With HSE06, we obtain for Ge_2Si≡Ge• near SiO2 on relaxed Si0.25Ge0.75(001) (0.5 Å into the Si0.25Ge0.75 from interface 2, total charge -1, reaction: Ge-H + H in a bond of the channel → bare Ge + H2) (remark: one path at one site in one model; the bonds that change differ from those named; this method missed its lab check) an energy of the initial state relative to the neutral dangling bond alone, H2 in the gas and an electron at the conduction edge of Si0.25Ge0.75 of -0.76 eV and an energy of the transition state relative to the neutral dangling bond alone, H2 in the gas and an electron at the conduction edge of Si0.25Ge0.75 of 0.37 eV.